Compound & Symmetry & System & experiment & Functional & Remark & Result \\
\hline
SrTiSi2O7 & Cmcm & - & - & a learned potential, on slabs that it relaxed and DFT didn't & - & area-weighted surface energy of the Wulff shape (MLIP-relaxed slabs, no DFT relaxation) 0.91 J/m2; surface area share of the dominant form in the equilibrium morphology (slabs relaxed by ML potential, not DFT) 53 %; Wulff shape flatness (MLIP-relaxed slabs, no DFT relaxation) 2.22; elongation of the equilibrium crystal shape from slabs relaxed with a machine-learned potential rather than DFT 1.198; sphericity of the equilibrium crystal shape from slabs relaxed with a machine-learning potential rather than DFT 0.79 \\
Cu1 Hg2 Te3 & Imm2 & - & - & r2SCAN & - & mean atomic volume 31.3 Å^3/atom \\
As1 In3 P2 & Cc & - & - & r2SCAN+rVV10 & - & net magnetization 0.00 μB per atom \\
michenerite (BiPdTe) & - & - & - & r2SCAN & - & bulk modulus B_0 80 GPa \\
Ga1 Li1 S4 Zn2 & I4̄2m & - & - & HSE06 & - & calculated smallest direct band-gap energy E_g,dir 3.67 eV; theoretical density 3.48 g/cm³; decomposition energy (negative if stable) 1 meV/atom \\
polar orthorhombic ZrO₂ & - & yttrium atom occupying a zirconium lattice site & - & the study of a defect in HSE06 (with r2SCAN's lattice and size correction) & - & E_C − E_D (HSE06) 4.67 eV; E_A − E_VBM of the defect (HSE06) 0.84 eV; deepest defect level from the nearest band edge (HSE06) 0.84 eV \\
Mo1 O4 Sc1 & C2/m & - & - & r2SCAN & - & net magnetization 0.00 μB per atom \\
Ti₂SiC MAX phase & - & hydrogen interstitial & - & PBEsol & - & binding energy E_b of one inserted H atom -0.21 eV; effective volume of one added hydrogen atom 0.8 Å3; H-induced change in net cell magnetic moment (one atom added) 0.00 μB \\
O32 Pd1 Zr15 & P1 & - & - & r2SCAN & - & mean atomic volume 11.4 Å^3/atom \\
Sc4As3Se & Cmmm & (201) surface & - & r2SCAN & - & workfunction 3.66 eV \\
(001) O1 P2 Zr6 surface & C2/m & - & - & r2SCAN & - & specific surface energy 1.95 J/m2 \\
antifluorite Na2S & Fm-3m & - & density = 1.856 g/cm³ (293 K), cohesive energy = 2.94 eV per atom (heats of formation) & r2SCAN & - & theoretical density 1.89 g/cm³; decomposition energy (negative if stable) -608 meV/atom; atomisation energy per atom 2.98 eV atom⁻¹ \\
(112̄0) Ba24 O36 Ru1 Zr5 surface & P3̄ & - & - & r2SCAN & - & specific surface energy 0.64 J/m2 \\
Ga2 Ni1 O4 & Imma & - & - & r2SCAN+U (on a learned potential's structures, which DFT didn't relax again where its forces were small, with any size correction from that potential's own relaxations) & - & E_m(V_O) along the lowest-barrier path 1.24 eV \\
Ga1 Zn1 Zr6 & P4/mmm & - & - & r2SCAN & - & net magnetization 0.00 μB per atom \\
Al1 Ge1 Ta1 & Fdd2 & - & - & r2SCAN & - & elongation ratio of the Wulff shape 1.08; Wulff shape flatness 1.09; area fraction of the dominant facet family in the Wulff shape 43.3 %; Wulff-averaged surface energy 1.96 J/m2; formation energy of a 5 nm nanoparticle -0.049 eV atom⁻¹; sphericity Ψ of the equilibrium particle shape 0.96 \\
TaPd8 & I4/mmm & interstitial C & - & OFR2 & in a cell of 18 atoms & binding energy E_b of one inserted C atom -1.12 eV; effective volume of one added carbon atom 8.9 Å3 \\
Er1 Ir1 Ni1 & Imma & - & - & r2SCAN & - & mean atomic volume 16.0 Å^3/atom \\
Al2Ge2O7 & C2/c & interstitial Mg & - & r2SCAN, against HSE06's band edges & - & donor ionization energy ΔE_D from the conduction band edge 1.44 eV; energy separation between the deepest defect level and the nearest band edge 1.44 eV \\
(101̄) O6 Te2 Th1 surface & P2₁/c & - & - & r2SCAN & - & specific surface energy 0.53 J/m2 \\
Fe2 Ni3 & C2/m & - & - & r2SCAN & - & elongation ratio of the Wulff shape 1.02; Wulff shape flatness 1.009; Wulff-averaged surface energy 2.32 J/m2; formation energy of a 5 nm nanoparticle 0.131 eV atom⁻¹; sphericity Ψ of the equilibrium particle shape 0.94 \\
Gd1 Na1 O2 & I4₁/amd & - & - & r2SCAN & - & bulk modulus B_0 100 GPa \\
Al1 Bi1 Se3 & Ama2 & neutral missing selenium atom, under selenium-rich conditions & - & r2SCAN+D4 & - & energy of formation 2.68 eV \\
O6 Sb1 Sc1 Zn2 & R3 & - & - & r2SCAN & - & theoretical density 5.89 g/cm³; decomposition energy (negative if stable) 8 meV/atom; atomisation energy per atom 4.84 eV atom⁻¹ \\